## aqueous reaction between the OH⁻ anion and Si(OH)3-CH2SiH3 (a cluster analogue of SiC or SiCO) that breaks the Si–C linkage, plus 3 explicit H2O, etchant conc. 1 M, proceeding associatively
B3LYP-D4/C-PCM results
remark: this method missed its lab check
free energy rise between the two structures that determine the ωB97M-V barrier (25 °C): 126.0 kJ mol⁻¹

## dissociative electron capture by gaseous HfF2(NH3) to form the HfF2⁻ anion and neutral NH3
ωB97M-V//ωB97X-D3(BJ) results
remark: not checked against measurements; the spin-orbit correction may lower a closed shell slightly too much
thermodynamic threshold energy at 0 K: 0.06 eV

## gas-phase WHCl3 fragmenting into WHCl2 and atomic chlorine
ωB97M-V//ωB97X-D3(BJ) results
remark: not checked against measurements
ΔE_diss(0 K): 4.28 eV

## β-Si3N4(0001) surface with 6.0 NH2 and 6.0 NH groups per nm², I atom (in H7HfIN3Si; bonded to Si) of the adsorbed product of the step Hf-N-H* + SiH2I2 → Hf-N-SiH2I* + HI (earlier: HfCl4 binds at N-H and loses Cl as HCl, then NH3 replaces the grafted group's Cl with NH2, releasing HCl (three times)), surface coverage 0.67 nm⁻²
PBEsol ΔSCF on r2SCAN+rVV10 geometries results
remark: not checked against measurements; the product may have lower forms
I 3d5/2 BE shift (reference: I attached to Si in SiH2I2 vapor): -2.70 eV

## CFCO adsorbed on Ru(0001)
rev-vdW-DF2 results
remark: this method missed its lab check
formation energy w.r.t. H2O(g) + CH4(g) + HF(g) + H2(g): 3.06 eV

## Al + Ag system (two neutral atoms in free space), pair energy minus the sum of the isolated-atom energies, lowest state found
scalar-relativistic LDA results
remark: not checked against measurements
interaction energy at a separation of 1.8 Å: 0.079 eV
interaction energy at a separation of 2 Å: -1.851 eV
interaction energy at a separation of 2.2 Å: -2.608 eV

## amorphous InGaZnO4 with a low mass density of 5.53 g cm⁻³, O atom (bonded to 1 In, 2 Ga and 1 Zn at 1.87 to 2.59 Å), quenched sample no. 8, free of defects
r2SCAN with semicore states results
remark: such values missed their lab check; a learned potential made the glass
¹⁷O quadrupolar coupling constant C_Q: 4.05 MHz

## aluminum at the Σ3 (111)[1-10] symmetric tilt grain boundary in fcc rhodium, solute coverage of one atom per 0.75 nm²
r2SCAN results
remark: this method missed its lab check
segregation energy at the preferred site with respect to the substitutional position in bulk Rh (negative = exothermic): -0.09 eV

## Sc/Ta-codoped HfO2 in the antipolar Pbca phase, 12.5 cation% Sc and 12.5 cation% Ta, zero stress, one Hf24Sc4Ta4O64 special quasirandom structure (SQS)
r2SCAN+rVV10 results
Sc effective coordination number: 6.7
average first-shell bond length of Sc: 2.157 Å
Hf effective coordination number: 6.8
average first-shell bond length of Hf: 2.130 Å
Ta effective coordination number: 6.7
average first-shell bond length of Ta: 2.047 Å

## α-cristobalite SiO2(101) with 4.9 single silanols per nm², Cl atom (in Cl4Ta; bonded to Ta; accepting an H bond from O; one of 3 alike) of the adsorbed product of the step O-H* + TaCl5 → O-TaCl4* + HCl, coverage 0.61 per nm²
HSE06 ΔSCF on r2SCAN+rVV10 geometries results
remark: not checked against measurements; the product may have lower forms
Cl 2p3/2 binding energy minus the mean 2p3/2 binding energy of the inequivalent Cl atoms bonded to Ta in gaseous TaCl5: -1.21 eV

## the reaction SiCl3I* → SiCl2I* + Cl* on Si-terminated HfSi(210) (axes b < c < a)
optB88-vdW//rev-vdW-DF2 results
remark: the same calculation in rev-vdW-DF2 missed its lab check; an adsorbate has partly split; it probably has a faster way to split; no saddle was found on the path
energy of the highest point on the proposed path relative to the adsorbed reactant: 0.01 eV

## gas-phase reaction MoO2Br2 + Si(OH)(NH2)3 → MoO(OSi(NH2)3)(OH)Br2, second reactant: a molecular model of a silanol on nitride; surface modeled: silicon nitride
PBE0-D3(BJ)//ωB97X-D3(BJ) results
remark: not checked against measurements; the new group bends back onto the metal, which a surface may not allow
reaction enthalpy ΔH_r (298 K): -53.1 kJ mol⁻¹

## bare RuAl(110) following sulfur adsorption, 4.0 × 10¹⁴ cm⁻² S added, reaction 1/2 S2(g) → S(surface), surface area of 1.00 nm² per cell
r2SCAN+rVV10 results
remark: this method missed its lab check; r2SCAN+rVV10's magnetism here may be an artefact
mean energy of reaction for building up this coverage from zero: -3.19 eV
mean differential reaction energy over the coverage step from 1.0 per nm² to this coverage: -3.24 eV

## gaseous Sb(NMe2)⁺, doublet, cation of: (dimethylamido)antimony
ωB97X-D3(BJ) results
Hirshfeld charge on Sb: 0.73 e
Hirshfeld charge on the NMe2 ligand: 0.27 e
spin population (Hirshfeld) of the antimony atom: 1.00
Hirshfeld spin population on the dimethylamido ligand: 0.00

## amorphous InGaZnO_x (In/Ga/Zn molar ratio 4/2/3), Ga atom (bonded to 4 O; 3.42 Å from the defect) at interstitial H (charge -1; as H on metal; nearest metals In at 2.0 Å, In at 2.0 Å, In at 2.3 Å, Zn at 3.0 Å and Zn at 3.0 Å)
HSE06 on r2SCAN geometries results
remark: such values missed their lab check; a learned potential made the glass; usually not the lowest form at this charge; includes a lasting rearrangement of the glass
quadrupole interaction constant C_Q of the ⁷¹Ga nucleus: 21.7 MHz

## Ni5Ga3 (space group Cmmm, #65), relaxed using the r2SCAN functional, c the shortest axis and b the longest
LAK results
ballistic-limit conductance per cross-sectional area, current crossing the (111) plane: 0.573 ×10¹⁵ S/m²

## S substituting for Ni at the Σ5 (310)[001] symmetric tilt grain boundary in fluorite NiSi2, solute coverage of one atom per 0.92 nm²
RPBE results
remark: not checked against measurements; the fracture surfaces are metastable; the cut leaves faces that lie above the crystal's plain ones
change in ideal work of separation per segregant atom, Rice-Wang thermodynamic model, segregant remaining at its as-fractured site (negative if embrittling): 0.41 eV

## a-HfO2 with an OH site density of 6.7 sites/nm², tetrakis(tert-butoxo)hafnium adsorbed on a full inhibitor layer of bis(dimethylamino)dimethylsilane (bound by SiMe2(NMe2)2 + H* → SiC4H12N* + C2H7N; 1.7 per nm²), 1.19 nm² supercell, gas pressure 10 Pa
transition-state theory on optB88-vdW//r2SCAN+rVV10 results
remark: not checked against measurements; crowded by its periodic images; one patch of a glass that a learned potential made; with estimated vibrations
log10(equilibrium coverage) of the molecularly adsorbed species at 250 °C, as a fraction of sites and with reactions neglected: -2.9

## Σ3 asymmetric tilt GB in fcc Cu, (7 7 -11) plane of one grain facing (-5 -5 13) of the other, tilt axis [1-10]
RPBE results
remark: the same calculation in r2SCAN missed its lab check; a lower structure may exist
grain boundary formation energy: 0.529 J/m²

## 5-layer stack of MoS2 in AbA BcB CbC BaB AbA stacking, stacking written from the bottom layer up, anion sites capitalized
optB86b-vdW results
remark: not checked against measurements
computed energy gap: 0.97 eV

## polar orthorhombic (Pca21) ZrO2 with Ge on 6.25% of the cation sites, (001) film at -2% biaxial strain, one quasi-random Zr30Ge2O64 cell, single domain, axis 1 the long one and 3 along the polarization as counted from fluorite
r2SCAN results
remark: not checked against measurements
stiffness coefficient C44: 84 GPa
stiffness coefficient C55: 78 GPa
stiffness coefficient C66: 124 GPa

## amorphous In-Zn oxide (In:Zn = 1:2), Zn atom (bonded to 4 O; 3.58 Å from the defect) at interstitial H (charge -1; as a hydroxyl; nearest metals Zn at 2.5 Å, Zn at 2.5 Å, Zn at 2.6 Å, Zn at 2.6 Å and In at 2.7 Å)
HSE06 on r2SCAN geometries results
remark: such values missed their lab check; a learned potential made the glass; it may ionize in a larger cell; metals trap two of the electrons, and in HSE06 such forms are almost never as stable as charge +1
⁶⁷Zn quadrupole coupling C_Q (eQV_zz/h): 20.9 MHz

## outward migration of hydrogen at Mo(110), areal density 1.8 H atoms/nm², from the strongest binding site no more than 2.15 Å below the surface to the strongest one on it
r2SCAN+rVV10 on rescaled rev-vdW-DF2 geometries results
E_a (overall, without ZPE): 0.02 eV

## the reaction NbI5(g) + 17/3 SiH4(g) → NbSi2(s) + 2/3 SiHI3(g) + 3 SiH3I(g) + 13/2 H2(g)
CCSD(T) with measured sublimation enthalpies and rev-vdW-DF2's formation energy of the solid results
ΔH_r at 298 K: -2.96 eV